- VPt4Pd2 (C2/m), (110) surface, 3.5 Å film: optPBE-vdW electronic density of states near the Fermi level (within about 0.2 eV) 0.936 states/eV per atom
- AgCuAsO4 (I-4), Cd substituting for Ag, 1 in 4: r²SCAN substitution energy -1.50 eV
- CoNi3Si8 (Fmmm): PBEsol electronic density of states near the Fermi level (within about 0.4 eV) 0.191 states/eV per atom
- Ti3CoS6 (R-3), (11-20) surface, 11.5 Å film: LDA work function Φ 5.46 eV
- Co5PdNi6 (Cmmm): EAM (force field) K0 175 GPa
- Ta2Se3 (P21/m), (010) surface plane, 10.1 Å thick film: PBEsol (remark: doubtful: this method may have relaxed the cell to another structure than the given one) work function Φ 4.62 eV
- TaNb4Ge3 (I4/mcm), (100) surface plane, 10.1 Å thick film: PBEsol electronic density of states near the Fermi level (within about 0.2 eV) 0.828 states/eV per atom
- TiTaZnC (R3m), (11-20) surface plane, 7.7 Å thick film: PBEsol electronic density of states near the Fermi level (within about 0.2 eV) 0.660 states/eV per atom